Crystal & Symmetry & Case & Method & Remark & Result \\
\hline
zirconium silicate & I4_1/amd & Be at the Zr position (BeZr) & r2SCAN meta-GGA & - & nearest-neighbour Be–O distance, charge state +2 1.56 Å; displacement of Be from the lattice site in charge state +2 1.11 Å; nearest-neighbour Be–O distance, charge state -1 1.55 Å; displacement of Be from the lattice site in charge state -1 1.17 Å; nearest-neighbour Be–O distance, charge state -2 1.57 Å; displacement of Be from the lattice site in charge state -2 1.10 Å \\
OH-terminated α-cristobalite SiO2(101) with 4.9 single Si-OH groups per nm² & - & band of the O-H stretch of hydrogen-bonded OH bonded to Si (2 modes per cell) at the reacting site before the step Hf-O-H* + ZnEt2 → Hf-O-ZnEt* + C2H6 (earlier: HfCl4 binds at O-H and loses Cl as HCl, then H2O replaces the grafted group's Cl with OH, releasing HCl (three times)), cell area 1.6 nm² & rev-vdW-DF2 & such values missed their lab check in r2SCAN+rVV10 & intensity-weighted centroid of the harmonic frequencies 3206 1/cm \\
outward hopping of atomic N at the W(100) facet & - & 1.2 × 10¹⁴ N atoms/cm², migration from the most favorable site 2.15–4.3 Å deep to the most favorable one no deeper than 2.15 Å & RPBE on rescaled rev-vdW-DF2 geometries & the same calculation in rev-vdW-DF2 missed its lab check & overall energy barrier without zero-point correction 0.77 eV \\
elementary step CH3CH2I* → CH3CHI* + H* on the Ru(0001) surface precovered by 1.9 chd nm⁻² & - & 1.59 nm² cell, chd: 1,3-cyclohexadiene & optB88-vdW//rev-vdW-DF2 & the same calculation in rev-vdW-DF2 missed its lab check on clean surfaces' barriers; any barrier to entering the layer is left out; only an estimate, as no saddle converged; further bonds break past the saddle; the top lies below the separated reactants or products & transition-state level on the energy profile, with the gas-phase reactant as zero -0.63 eV \\
gaseous FeCpMe(CO) & - & name: carbonyl(cyclopentadienyl)(methyl)iron & G0W0@ωB97X-D3(BJ)//ωB97X-D3(BJ) & not checked against measurements & binding energy of occupied level 25 counted down from the HOMO, degenerate levels counted once 19.0 eV; binding energy of occupied level 26 counted down from the HOMO, degenerate levels counted once 21.0 eV; binding energy of occupied level 27 counted down from the HOMO, degenerate levels counted once 22.7 eV; binding energy of occupied level 28 counted down from the HOMO, degenerate levels counted once 27.2 eV; binding energy of occupied level 29 counted down from the HOMO, degenerate levels counted once 34.8 eV \\
SiH2I adsorbed on Si-terminated MnP-type RhSi(011) (axes b < a < c) precovered with 20.2 Rh per nm² & - & 1.58 nm² cell & rev-vdW-DF2 & an adsorbed state may be short-lived & nearest surface Rh distance from adsorbate Si 2.25 Å; nearest surface Rh distance from adsorbate H 1.71 Å; nearest surface Rh distance from adsorbate I 2.66 Å; longest intra-adsorbate Si-H bond length 1.73 Å; Si–I bond length in the adsorbate 2.64 Å \\
CuInP2S6-type CuYP2S6 monolayer & - & relaxed from a polar start, dipole up & DFT-LDA & not checked against measurements; another form is lower than the polar one & valence band edge Ev relative to the vacuum above the top surface -6.201 eV; E_CBM − E_vac (top side) -4.393 eV \\
β-Si3N4(0001) surface with 6.0 NH2/nm² and 6.0 NH/nm² & - & reaction N-H* + SiMe(OMe)3 → N-SiMe(OMe)2* + MeOH (first ligand exchange), 1.50 nm² supercell & transition-state theory on r2SCAN+rVV10 & this method missed its lab check on barriers; a higher saddle may lie on the way & log10 of the rate constant (s⁻¹) for reaction from the adsorbed state at 100 °C -2.1; log10 of the rate constant (s⁻¹) for reaction from the adsorbed state at 200 °C 0.8; log10 of the rate constant (s⁻¹) for reaction from the adsorbed state at 300 °C 2.6; log10 of the rate constant (s⁻¹) for reaction from the adsorbed state at 400 °C 4.0 \\